Computed values

Compound	Symmetry	System	Theory	Remark	Result
Al	Fm-3m	Cr on Al's site	PBEsol	it may have changed its form; this method missed its lab check	strain-induced change in formation energy, (111) biaxial strain of -2% -110 meV
rocksalt MgO	-	(001) film at +1% biaxial strain, space group I4/mmm	r2SCAN+rVV10	not checked against measurements	mean bond distance around Mg 2.103 Å; length of the shortest bond to any magnesium atom 2.082 Å; effective CN of Mg atoms 6; largest deviation of Mg from its ideal lattice site 0.00 Å; largest deviation of O from its ideal lattice site 0.00 Å
an O vacancy in amorphous In-Ga-Zn oxide (In:Ga:Zn = 4:1:1)	-	174-atom sample no. 4	HSE06 + transition-state theory with r2SCAN prefactors	a learned potential made the glass; not checked against measurements; corrected for the glass's own relaxation	activation energy Ea for diffusion of the defect with charge +2 between 100 and 400 °C 1.56 eV; log10 of the pre-exponential factor of the diffusion coefficient in cm²/s, q = +2, from 100 to 400 °C 0.0
gas-phase reaction CH3CH2OH + Si(OH)(OSiH3)3 → H2O + Si(OSiH3)3(OCH2CH3)	-	second reactant: a molecular model of a lone silanol; surface modeled: silica	ωB97X-D3(BJ)	-	H-O distance (new bond, first product) 0.96 Å; first-product Mayer bond order for the newly created H–O bond 1.00; distance between the newly bonded Si and O atoms in the second product 1.63 Å; MBO of the newly formed Si–O bond in product 2 1.22; Si Hirshfeld charge (reaction site, product 2) 0.60 e
a-InGaZnO4 model prepared by cooling at 3 K/ps	-	O atom (bonded to 1 Ga and 2 Zn; 3.66 Å from the defect) at an O vacancy (charge +2; the missing O was bonded to 1 In, 1 Ga and 2 Zn; nearest metals Ga at 1.9 Å, In at 2.1 Å, Zn at 2.5 Å, Zn at 2.5 Å and In at 3.7 Å)	LAK on r2SCAN geometries	such values missed their lab check; a learned potential made the glass	¹⁷O quadrupole coupling C_Q (eQV_zz/h) 4.96 MHz
gas-phase dissociative electron attachment e⁻ + ReO2Me → ReO2⁻ + CH3	-	-	B2GP-PLYP-D3(BJ)//ωB97X-D3(BJ)	not checked against measurements	thermochemical threshold Eth(0 K) 1.08 eV
4H-SiC (P63mc) at a substitutional As doping level of 3.8×10²⁰/cm³ (0.781% of Si lattice sites)	-	periodic array of neutral dopants, site beside 4 C (quasi-cubic), at the undoped r2SCAN lattice, site symmetry 3m, no spin-orbit coupling	TASK on r2SCAN geometries	the same calculation in HSE06 missed its lab check; another form is close in energy, and other methods may prefer it	Drude effective mass in the c direction of the dopant-free host with the same number of electrons in rigid bands 0.404 mₑ; optical effective mass for E ⊥ c (pure host, rigid bands, equal electron count) 0.384 mₑ
amorphous Al2O3 with 7.2 OH per nm²	-	band of the Al-O stretch of OH bonded to Al (mixed with the motion of the slab's own bonds; one mode per cell) at the reacting site before the step O-H* + SiMe3(NMe2) → O-SiMe3* + HNMe2, 1.1 nm² cell	rev-vdW-DF2	one small patch, and a learned potential made the glass	mean length of the bonds involved in the stretch 1.729 Å
Ru at the Σ19 (116) symmetric tilt grain boundary about [1-10] in bcc Mo	-	one solute atom per 0.61 nm²	RPBE	the same calculation in r2SCAN missed its lab check	min E_seg vs. substitutional solute in bulk Mo (E_seg < 0: segregation favored) -1.06 eV
Rh	Fm-3m	H migration by the interstitial mechanism, path: the lowest for long-range travel	PBEsol	this method missed its lab check	volume of migration, defined as +∂Em/∂p 1.2 Å^3; biaxial strain sensitivity of the activation energy for migration, (111) plane, tension positive, signed minimum over orientations -83 meV/%; biaxial strain sensitivity of the activation energy for migration, (111) plane, tension positive, signed maximum over orientations -16 meV/%; strain derivative of the migration barrier for uniaxial stress along [100] (tensile strain positive) -9 meV/%
gaseous AlCl(OH)2	-	name: chlorodihydroxoaluminium	ωB97M-V//ωB97X-D3(BJ)	-	Cl 3p contribution to the hole orbital after ionisation without geometry relaxation 60 %; O 2p contribution to the hole orbital after ionisation without geometry relaxation 38 %; √⟨r²⟩ of the orbital emptied upon vertical ionization 2.0 Å
*Al(Me-amd)I → *Al(Me-amd) + *I on NiAl(110) (Al/Ni termination)	-	Me-amd: N,N'-dimethylacetamidinate	rev-vdW-DF2	this method missed its lab check; the saddle has no imaginary mode on a rigid slab	activation energy from the adsorbed reactant 0.17 eV